Calculations on Nb2Os3Sn2 [R3m, #160] with evGW0@r²SCAN yield a theoretical band gap of 0.25 eV.

Calculations on GeRuZr2 [P21/m, #11] with HSEsol yield a theoretical band gap of 0.00 eV.

With HSE06, we obtain for Cu5GeIn [P4/mmm, #123] a theoretical band gap of 0.00 eV.

With PBEsol, we obtain for Rb2HgSe2 [I4/mmm] (on the lattice of K2HgSe2) a theoretical band gap of 1.54 eV.

Calculations on Al4NPAs2 [Amm2] with HISS yield a theoretical band gap of 0.40 eV.

Calculations on Sc2SeTe [R-3m, #166] with HSE06 yield a theoretical band gap of 0.00 eV.

Calculations on Cl2F4K2S [I4/m, #87] with GW (G0W0@r²SCAN) yield a theoretical band gap of 4.45 eV.

Calculations on InGaAl2Sb4 [Cm] with HSE06 yield a theoretical band gap of 1.04 eV.

Calculations on 2H-SZn (uniaxially strained by +2.4% along [11-20]) with HSE06 yield a theoretical band gap of 3.21 eV. Measurements on unstrained SZn (2H, P63mc) find a band gap of 3.89 eV.

Calculations on La3Tl3Se2STe3 [Cm] with MS0 yield a theoretical band gap of 1.74 eV.

Calculations on BiLiS2 [R-3m, #166] ((0001) in-plane biaxial strain of -1.5%) with GW (G0W0@PBE) yield a theoretical band gap of 2.07 eV.

Calculations on MgHgSi2As4 [I-4] with LDA yield a theoretical band gap of 0.59 eV.

Calculations on BeKLiTe2 [P3m1, #156] with HSE06 yield a theoretical band gap of 2.38 eV.

Calculations on MgTe [R-3m] (+2% uniaxial strain along [11-20]) with LDA yield a theoretical band gap of 1.95 eV. Measurements on unstrained MgTe (phase not stated) find a band gap of 3.6 eV.

With r²SCAN0, we obtain for Li2SbSe4Y [P2/m, #10] a theoretical band gap of 2.44 eV.

With HSE06, we obtain for CuMgZn2 [I4/mmm, #139] a theoretical band gap of 0.00 eV.

With PBEsol, we obtain for CdGeSe4Zn [I-4, #82] (uniaxially strained by -2.4% along [100]) a theoretical band gap of 0.80 eV.

Calculations on LiTaTe2 [P63/mmc, #194] with LDA yield a theoretical band gap of 0.55 eV.

With HSE06, we obtain for fluorite-type AuIn2 (uniaxially strained by +1.5% along [110]) a theoretical band gap of 0.00 eV. Experiment gives unstrained AuIn2 (Fm-3m) a band gap of 0 eV (a metal, no gap).

With HSE06, we obtain for BeCd2Te3 [Cmc21, #36] (at the lattice parameters of BeHg2Te3) a theoretical band gap of 2.24 eV.

Calculations on Au2YZn3 [P6/mmm, #191] (at the lattice parameters of YNi2Zn3) with PBEsol yield a theoretical band gap of 0.00 eV.

Calculations on AlNi2Y [P4/mmm, #123] (at the lattice parameters of ScNi2Al) with PBEsol+DMFT yield a theoretical band gap of 0.00 eV.

Calculations on Ir2RhV [P4/mmm, #123] ((110) in-plane biaxial strain of +1%) with HSE06 yield a theoretical band gap of 0.00 eV.

Calculations on GaGe [Cm] with PBEsol yield a theoretical band gap of 0.00 eV.

Calculations on Ge5SSe3Te [R3m, #160] ((0001) in-plane biaxial strain of -0.5%) with v2-sregTM yield a theoretical band gap of 0.22 eV.

Calculations on LaRuSn3 [I4mm, #107] with rMS-RPBEl yield a theoretical band gap of 0.00 eV. As measured, LaRuSn3 (Pr3Rh4Sn13 type, Pm-3n) has a band gap of 0 eV (a metal, no gap).

Calculations on RhPt2 [P-3m1] with HSE06 yield a theoretical band gap of 0.00 eV.

With r2SCAN, we obtain for AgAlS3Zn [Cm, #8] (at the lattice parameters of AgZnGaS3) a theoretical band gap of 1.87 eV.

With r²SCAN+SOC, we obtain for AcBrS [P4/nmm, #129] (+2.4% [001] uniaxial strain, lateral dimensions fixed) a theoretical band gap of 3.60 eV.

With HSE06, we obtain for CuGa3Sb2Te2 [P-4m2, #115] a theoretical band gap of 0.69 eV.

With evGW0@r²SCAN, we obtain for O3SeSnSr2 [Ama2, #40] a theoretical band gap of 4.21 eV.

With M06-SX, we obtain for Cs2H2FCl3 [Fmm2] (+1.2% uniaxial strain along [100]) a theoretical band gap of 6.10 eV.